ωB97X-D3(BJ) run on gaseous InMe2(CH2tBu), name: dimethyl(neopentyl)indium finished: zero-point energy = 5.999 eV